Crystal  Space group  Case  Theory  Remark  Result
KRbAuBr3Cl  Pm  -  PET-MAD-S 1.6 (machine-learned potential)  -  V/N 34.5 Å³ per atom
Rb2CsRhF6  Fm-3m  -  B1WC  -  theoretical bandgap energy 4.35 eV
NaPbIrH6  P3m1  -  r²SCAN  -  formation energy from the elements -0.17 eV/atom
Rb2KTeH  P4/mmm  -  GGA-PBEsol  -  Θ_D (elastic) 185.6 K
InAlPSb  R3m  -  WC  -  D(E) averaged from about 0.2 eV below to about 0.2 eV above E_F 0.069 states/eV per atom
BaZnIn3  I4mm  -  GGA-PBEsol  -  bulk resistivity at room temperature 18.0 μΩ·cm
Cd3HgS2Te2  P3m1  under uniaxial strain of +1% in the [0001] direction  Stillinger-Weber (force field)  -  lowest zone-center optical phonon frequency (negative if imaginary) 36.34 cm^-1
La4Cu3Ge  Pmm2  +0.8% (001) biaxial strain  HISS  -  D(E) averaged from about 0.2 eV below to about 0.2 eV above E_F 0.842 states/eV per atom
Y2ZrN3  P-3m1  under 4 GPa pressure  GGA-PBEsol  -  V/N 13.0 Å³ per atom
nickel stannate  R-3  under uniaxial strain of -1.5% in the [11-20] direction  HSE  -  maximum site-projected spin moment 1.754 μB; ΔE vs. the undeformed cell 1.821 meV/atom; stress along the uniaxial loading direction (positive for tension) -3.466 GPa
Sn2Ge3S2Se3  R3m  under uniaxial strain of -1.5% in the [0001] direction  LDA  doubtful: it relaxed to a cell whose proportions differ from the given one's by over 8%  V/N 21.9 Å³ per atom
AgPdH3  P63/mmc  -  GGA-PBEsol  -  D(E) averaged from about 0.2 eV below to about 0.2 eV above E_F 0.137 states/eV per atom